Simulation summary

Within r2SCAN+rVV10, a (011)-oriented surface of orthorhombic ScGe<sub>2</sub>VSe<sub>6</sub> (F222) (remark: perhaps lowered by a distortion) is found to have an E<sub>surf</sub> of 0.4 J m⁻².
Within DFT-r2SCAN, rhombohedral Ba<sub>4</sub>CuZn<sub>3</sub>Si<sub>19</sub> (R3c) is found to have a crystal density of 3.97 g/cm^3, a decomposition energy (negative if stable) of 62 meV atom⁻¹, an energy of cohesion of 4.10 eV atom⁻¹ and a N(E<sub>F</sub>) of 0.16 per eV per atom.